With r2SCAN + SOC, we obtain for MnRhGe (space group P-62m) an anisotropy constant K of -0.89 MJ/m³, a magnetocrystalline anisotropy energy of -0.25 meV per magnetic atom and a spin magnetisation of 1.06 T. With r2SCAN meta-GGA, we obtain for Pd3RhTi8 (space group P4/mmm, No. 123) an unscreened plasma energy of the conduction electrons of 3.92 eV, a smallest principal value of unscreened ħω_p of 2.66 eV, a lowest plasmon energy of 11.14 eV, a negative of the ratio of the real to the imaginary part of the permittivity at 633 nm of 0.14, a solar absorptance of an opaque sample of 39 % and a luminous transmittance T_lum for a 10 nm thin film of 18 %. With r2SCAN meta-GGA, we obtain for Ni2HfSc (space group Fm-3m, No. 225) a DOS at E_F of 0.75 per eV per atom. With r2SCAN meta-GGA, we obtain for LiPd2AgH2 (space group Cmmm) a CIELAB lightness L* of 73, a color coordinate a* of -5, a CIE b* of -1 and a CIELAB chroma C* of 5. Calculations on SbAt3Cl8 (space group P-1, No. 2) with r2SCAN+rVV10 yield a mean Sb Bader volume of 12.5 Å³, a mean At Bader volume of 40.3 Å³ and a mean Cl Bader volume of 30.6 Å³. Calculations on Al3FeTi3Si2 (space group P-62m, No. 189) with r2SCAN meta-GGA yield an average net Bader charge per Ti atom of 1.28 e, an average net Bader charge per Fe atom of -3.58 e, an average net Bader charge per Al atom of 1.59 e and an average net Bader charge per Si atom of -2.52 e. Calculations on Ta4FeNi (space group I422) with r2SCAN meta-GGA yield a volume-normalised absorption cross-section of a small spherical particle in water over 400–700 nm of 11 μm²/μm³ and a volume-normalised absorption cross-section of a small spherical particle in water over 700–1350 nm of 3.8 μm²/μm³. With r2SCAN meta-GGA, we obtain for OsTcWSc (space group F-43m, No. 216) a ħω_p of 3.33 eV, a root-mean-square Fermi velocity of 6.11 ×10⁵ m/s and an interconnect figure of merit ρλ of 28.8 ×10⁻¹⁶ Ω m².